DFT results

Q: What does SevenNet-l3i5 (machine-learned potential) give for a magnesium atom occupying an aluminum lattice site (Mg_Al) in trigonal GaAlInP3 in P3m1 (1 out of 4)?
A: The ΔE_sub is 0.44 eV.

Task: estimate the DFT (PBE) result for Hf substituting for Nb in NbSi2 in P3112 (1 in 9) (remark: doubtful: it includes the strain energy of another functional's geometry).
Answer: ΔE_sub 0.20 eV

Q: What does MACE-MPA-0 (machine-learned potential) give for a tellurium atom occupying an iodine lattice site (Te_I) (site 1 of 2) in triclinic Sc8P3I3 in P-1 (1 out of 6)?
A: The ΔE_sub is -0.81 eV.

Q: What does DFT (PBE) give for a phosphorus atom occupying a nitrogen lattice site (P_N) in tetragonal CaN2 (calcium diazenide) in I4/mmm (1 out of 16)?
A: The ΔE_sub is 0.77 eV.

Q: What does DFT (r2SCAN) give for W substituting for Mo in MoAg in P21/m (1 in 16) (remark: doubtful: it includes the strain energy of another functional's geometry)?
A: The ΔE_sub is 0.28 eV.

Q: What does DFT (r2SCAN) give for a zinc atom occupying an aluminum lattice site (Zn_Al) (site 2 of 3) in orthorhombic Mg5Al3 in Amm2 (1 out of 24) (remark: doubtful: it includes the strain energy of another functional's geometry)?
A: The ΔE_sub is -0.05 eV.

Task: estimate the DFT (PBEsol) result for an indium atom occupying a mercury lattice site (In_Hg) (site 2 of 2) in trigonal Cd2HgS3 in P3m1 (1 out of 6).
Answer: ΔE_sub -0.40 eV

Task: estimate the DFT (PBEsol) result for a nitrogen atom occupying an oxygen lattice site (N_O) in cubic Cu2O (cuprous oxide) in Pn-3m (1 out of 8).
Answer: ΔE_sub 2.33 eV